Formula; Space group; Method; Result; expt.
AlBNAs; R3m; DFT (PBEsol); "unit-cell parameter a 3.251 Å; lattice parameter c 16.25 Å; calculated density 4.243 g cm⁻³; mean nearest-neighbour distance 1.791 Å"; -
galena (PbS); Fm-3m; DFT (PBEsol); "unit-cell parameter a 5.903 Å; calculated density 7.726 g cm⁻³; mean nearest-neighbour distance 2.951 Å; average distance d_avg from Pb to the 6 nearest atoms 2.951 Å"; a = 5.936 Å (galena), density = 7.6 g/cm³ (cubic, 298 K)